Simulation summary

| Formula | System | Functional | Remark | Segregation energy from bulk NiSi0.5Ge0.5 [eV] | ΔφBn, doped minus clean interface [eV] |
|---|---|---|---|---|---|
| substitutional Ti on the Ni site at the NiSi0.5Ge0.5(10-1)/Si0.5Ge0.5(111) interface | 2D concentration of 0.94×10¹⁴ atoms per cm² | r²SCAN | an idealized interface; this method failed its lab check | -1.28 | 0.10 |